Sr2Cu2In (Immm) was studied in GGA-PBEsol, where its elastic Debye temperature equals 220.4 K.

MgZrIrIn (No. 216) (-3% uniaxial strain along [110]) was studied in TM, where its energy relative to the unstrained cell equals 7.324 meV/atom and its uniaxial stress, positive in tension equals -4.238 GPa.

Within B1WC, BeS (No. 164) is found to have a calculated smallest direct gap of 5.801 eV.

MgRhPdZn (F-43m) was studied in rSCAN, where its density of states within about 0.2 eV of the Fermi level equals 0.292 states/eV per atom and its mean Fermi velocity equals 6.946 10⁵ m/s.